1. O–Na pair (neutral atoms, isolated), lowest state found, referenced to the free atoms: scalar-relativistic ωB97M-V (remark: not checked against measurements) potential energy of interaction with the atoms 0.7 Å apart 76.10 eV, potential energy of interaction with the atoms 0.8 Å apart 46.94 eV, potential energy of interaction with the atoms 0.9 Å apart 30.72 eV, potential energy of interaction with the atoms 1 Å apart 21.00 eV, potential energy of interaction with the atoms 1.1 Å apart 14.18 eV, potential energy of interaction with the atoms 1.2 Å apart 8.360 eV
2. an isolated pair of neutral Al and K atoms, lowest electronic state found, relative to the separate atoms: scalar-relativistic CCSD(T) (remark: not checked against measurements) potential energy of interaction with the atoms 0.4 Å apart 1166.3 eV, potential energy of interaction with the atoms 0.45 Å apart 845.0 eV, potential energy of interaction with the atoms 0.5 Å apart 624.6 eV, potential energy of interaction with the atoms 0.6 Å apart 366.4 eV, potential energy of interaction with the atoms 0.7 Å apart 234.1 eV, potential energy of interaction with the atoms 0.8 Å apart 160.1 eV
3. Sb–I pair (neutral atoms, isolated), lowest state found, referenced to the free atoms: scalar-relativistic ωB97M-V (remark: not checked against measurements) potential energy of interaction with the atoms 2.4 Å apart -1.695 eV
4. Ne–In pair (neutral atoms, isolated), lowest state found, referenced to the free atoms: scalar-relativistic ωB97M-V (remark: not checked against measurements) potential energy of interaction with the atoms 0.2 Å apart 8997.4 eV, potential energy of interaction with the atoms 0.25 Å apart 5534.5 eV, potential energy of interaction with the atoms 0.3 Å apart 3636.8 eV, potential energy of interaction with the atoms 0.35 Å apart 2531.2 eV, potential energy of interaction with the atoms 0.4 Å apart 1823.8 eV, potential energy of interaction with the atoms 0.45 Å apart 1325.9 eV
5. Ni–Te pair (neutral atoms, isolated), lowest state found, referenced to the free atoms: scalar-relativistic MP2 (remark: not checked against measurements; far from CCSD(T), as second order isn't enough) potential energy of interaction with the atoms 1.5 Å apart 11.99 eV
6. Ne–K pair (neutral atoms, isolated), lowest state found, referenced to the free atoms: scalar-relativistic MP2 (remark: not checked against measurements) potential energy of interaction with the atoms 0.125 Å apart 9674.3 eV, potential energy of interaction with the atoms 0.15 Å apart 7108.7 eV, potential energy of interaction with the atoms 0.2 Å apart 4149.5 eV, potential energy of interaction with the atoms 0.25 Å apart 2603.8 eV, potential energy of interaction with the atoms 0.3 Å apart 1741.3 eV, potential energy of interaction with the atoms 0.35 Å apart 1232.4 eV
7. In–Hg pair (neutral atoms, isolated), lowest state found, referenced to the free atoms: scalar-relativistic r²SCAN (remark: not checked against measurements) potential energy of interaction with the atoms 0.9 Å apart 516.5 eV, potential energy of interaction with the atoms 1 Å apart 330.2 eV, potential energy of interaction with the atoms 1.1 Å apart 215.2 eV, potential energy of interaction with the atoms 1.2 Å apart 142.1 eV, potential energy of interaction with the atoms 1.3 Å apart 92.99 eV, potential energy of interaction with the atoms 1.4 Å apart 61.05 eV
8. I–Ta pair (neutral atoms, isolated), lowest state found, referenced to the free atoms: scalar-relativistic LDA (remark: not checked against measurements; lacks spin-orbit coupling, which matters here) potential energy of interaction with the atoms 1.1 Å apart 193.6 eV, potential energy of interaction with the atoms 1.2 Å apart 127.5 eV, potential energy of interaction with the atoms 1.3 Å apart 85.20 eV, potential energy of interaction with the atoms 1.4 Å apart 57.11 eV, potential energy of interaction with the atoms 1.5 Å apart 37.02 eV, potential energy of interaction with the atoms 1.6 Å apart 23.23 eV
9. N–Zn pair (neutral atoms, isolated), lowest state found, referenced to the free atoms: scalar-relativistic Hartree-Fock (remark: not checked against measurements) potential energy of interaction with the atoms 1.5 Å apart 3.750 eV, potential energy of interaction with the atoms 1.6 Å apart 2.299 eV, potential energy of interaction with the atoms 1.8 Å apart 0.980 eV, potential energy of interaction with the atoms 2 Å apart 0.633 eV
10. an isolated pair of neutral Co and Au atoms, lowest electronic state found, relative to the separate atoms: scalar-relativistic r²SCAN (remark: not checked against measurements; r2SCAN's free Co atom has a configuration that isn't the lowest in CCSD(T)) potential energy of interaction with the atoms 1.6 Å apart 8.677 eV, potential energy of interaction with the atoms 1.8 Å apart 1.549 eV, potential energy of interaction with the atoms 2 Å apart -1.356 eV, potential energy of interaction with the atoms 2.2 Å apart -2.329 eV
11. H–Na pair (neutral atoms, isolated), lowest state found, referenced to the free atoms: scalar-relativistic PBE0 (remark: not checked against measurements) potential energy of interaction with the atoms 1.2 Å apart 0.920 eV, potential energy of interaction with the atoms 1.3 Å apart -0.058 eV, potential energy of interaction with the atoms 1.4 Å apart -0.742 eV
12. an isolated pair of neutral In and Ta atoms, lowest electronic state found, relative to the separate atoms: scalar-relativistic PBE0 (remark: not checked against measurements; lacks spin-orbit coupling, which matters here) potential energy of interaction with the atoms 1.8 Å apart 9.647 eV, potential energy of interaction with the atoms 2 Å apart 3.606 eV, potential energy of interaction with the atoms 2.2 Å apart 0.499 eV, potential energy of interaction with the atoms 2.4 Å apart -0.966 eV, potential energy of interaction with the atoms 2.6 Å apart -1.620 eV
13. Al–Sc pair (neutral atoms, isolated), lowest state found, referenced to the free atoms: scalar-relativistic ωB97M-V (remark: not checked against measurements) potential energy of interaction with the atoms 0.15 Å apart 9680.3 eV, potential energy of interaction with the atoms 0.2 Å apart 5548.2 eV, potential energy of interaction with the atoms 0.25 Å apart 3492.6 eV, potential energy of interaction with the atoms 0.3 Å apart 2381.9 eV, potential energy of interaction with the atoms 0.35 Å apart 1698.2 eV, potential energy of interaction with the atoms 0.4 Å apart 1195.5 eV
14. Cl–Bi pair (neutral atoms, isolated), lowest state found, referenced to the free atoms: scalar-relativistic ωB97M-V (remark: not checked against measurements) potential energy of interaction with the atoms 0.7 Å apart 695.4 eV, potential energy of interaction with the atoms 0.8 Å apart 425.6 eV, potential energy of interaction with the atoms 0.9 Å apart 270.2 eV
15. Zr–Re pair (neutral atoms, isolated), lowest state found, referenced to the free atoms: scalar-relativistic MP2 (remark: not checked against measurements) potential energy of interaction with the atoms 0.7 Å apart 1034.5 eV, potential energy of interaction with the atoms 0.8 Å apart 613.3 eV, potential energy of interaction with the atoms 0.9 Å apart 366.0 eV, potential energy of interaction with the atoms 1 Å apart 219.1 eV
16. Be–Sn pair (neutral atoms, isolated), lowest state found, referenced to the free atoms: scalar-relativistic PBE0 (remark: not checked against measurements) potential energy of interaction with the atoms 0.125 Å apart 9141.6 eV, potential energy of interaction with the atoms 0.15 Å apart 6663.2 eV, potential energy of interaction with the atoms 0.2 Å apart 3957.9 eV, potential energy of interaction with the atoms 0.25 Å apart 2515.0 eV, potential energy of interaction with the atoms 0.3 Å apart 1659.8 eV, potential energy of interaction with the atoms 0.35 Å apart 1138.4 eV
17. isolated system of two neutral copper atoms, lowest state found, referenced to the free atoms: scalar-relativistic r²SCAN (remark: not checked against measurements) potential energy of interaction with the atoms 0.25 Å apart 8795.7 eV, potential energy of interaction with the atoms 0.3 Å apart 5707.0 eV, potential energy of interaction with the atoms 0.35 Å apart 3906.7 eV, potential energy of interaction with the atoms 0.4 Å apart 2627.0 eV, potential energy of interaction with the atoms 0.45 Å apart 1800.8 eV, potential energy of interaction with the atoms 0.5 Å apart 1269.7 eV
18. Mn–Cs pair (neutral atoms, isolated), lowest state found, referenced to the free atoms: scalar-relativistic PBE0 (remark: not checked against measurements) potential energy of interaction with the atoms 1.3 Å apart 47.72 eV, potential energy of interaction with the atoms 1.4 Å apart 31.99 eV, potential energy of interaction with the atoms 1.5 Å apart 21.71 eV, potential energy of interaction with the atoms 1.6 Å apart 14.93 eV, potential energy of interaction with the atoms 1.8 Å apart 7.562 eV, potential energy of interaction with the atoms 2 Å apart 4.031 eV
19. an isolated pair of neutral Ne and Ag atoms, lowest electronic state found, relative to the separate atoms: scalar-relativistic r²SCAN (remark: not checked against measurements) potential energy of interaction with the atoms 0.5 Å apart 932.0 eV, potential energy of interaction with the atoms 0.6 Å apart 520.6 eV, potential energy of interaction with the atoms 0.7 Å apart 308.1 eV, potential energy of interaction with the atoms 0.8 Å apart 190.7 eV, potential energy of interaction with the atoms 0.9 Å apart 121.5 eV, potential energy of interaction with the atoms 1 Å apart 78.64 eV
20. N–Hf pair (neutral atoms, isolated), lowest state found, referenced to the free atoms: scalar-relativistic MP2 (remark: not checked against measurements) potential energy of interaction with the atoms 0.2 Å apart 8004.4 eV, potential energy of interaction with the atoms 0.25 Å apart 4869.5 eV, potential energy of interaction with the atoms 0.3 Å apart 3166.6 eV, potential energy of interaction with the atoms 0.35 Å apart 2125.9 eV, potential energy of interaction with the atoms 0.4 Å apart 1462.0 eV, potential energy of interaction with the atoms 0.45 Å apart 1033.0 eV
21. Si–Au pair (neutral atoms, isolated), lowest state found, referenced to the free atoms: scalar-relativistic MP2 (remark: not checked against measurements) potential energy of interaction with the atoms 1.8 Å apart -0.847 eV, potential energy of interaction with the atoms 2 Å apart -2.784 eV
22. H–Ta pair (neutral atoms, isolated), lowest state found, referenced to the free atoms: scalar-relativistic Hartree-Fock (remark: not checked against measurements; lacks spin-orbit coupling, which matters here) potential energy of interaction with the atoms 1 Å apart 9.938 eV, potential energy of interaction with the atoms 1.1 Å apart 5.639 eV, potential energy of interaction with the atoms 1.2 Å apart 2.744 eV, potential energy of interaction with the atoms 1.3 Å apart 0.794 eV, potential energy of interaction with the atoms 1.4 Å apart -0.498 eV
23. Li–Se pair (neutral atoms, isolated), lowest state found, referenced to the free atoms: scalar-relativistic Hartree-Fock (remark: not checked against measurements) potential energy of interaction with the atoms 0.1 Å apart 7178.1 eV, potential energy of interaction with the atoms 0.125 Å apart 4990.4 eV, potential energy of interaction with the atoms 0.15 Å apart 3618.2 eV, potential energy of interaction with the atoms 0.2 Å apart 2061.4 eV, potential energy of interaction with the atoms 0.25 Å apart 1279.4 eV, potential energy of interaction with the atoms 0.3 Å apart 854.3 eV
24. an isolated pair of neutral Ga and Nb atoms, lowest electronic state found, relative to the separate atoms: scalar-relativistic ωB97M-V (remark: not checked against measurements) potential energy of interaction with the atoms 0.7 Å apart 595.4 eV, potential energy of interaction with the atoms 0.8 Å apart 352.7 eV, potential energy of interaction with the atoms 0.9 Å apart 220.0 eV, potential energy of interaction with the atoms 1 Å apart 141.1 eV, potential energy of interaction with the atoms 1.1 Å apart 91.39 eV, potential energy of interaction with the atoms 1.2 Å apart 59.40 eV